First-principles data

Within DD-PBE0 on HSE06 geometries, the (Mg(Ga)–Zn(Ga)) defect complex in β-Ga₂O₃ (charge 0, spin 1, on the Ga site with 4 O at a mean 1.84 Å and the Ga site with 6 O at a mean 2.00 Å, about C1 symmetry, nucleus: Ga with 4 O at 1.81 to 1.89 Å, 1.89 Å from the atom with the most spin) (remark: the ground state is unsure) is found to have a C_Q(⁶⁹Ga) of 27.8 MHz and a net spin within the atom's Voronoi cell of -0.006 electrons.
Within DD-PBE0 on HSE06 geometries, Fe on Ga's site next to In on Ga's site in wurtzite GaN (P63mc) (charge 0, spin 5/2, about Cs symmetry, nucleus: Ga with 4 N at 1.94 to 1.95 Å, 3.24 Å from the atom with the most spin, mean of 2 alike) is found to have a C_Q(⁶⁹Ga) of -3.86 MHz and a net spin within the atom's Voronoi cell of 0.010 electrons.